Task: estimate the r²SCAN+rVV10 result for CuCd$_{2}$InSe$_{4}$ (copper cadmium indium selenide) in I-4, No. 82.
Answer: ρ$_{calc}$ 5.69 g/cm3, E$_{hull}$ (compound itself excluded from the hull) 4 meV atom⁻¹ and E$_{coh}$ 3.16 eV atom⁻¹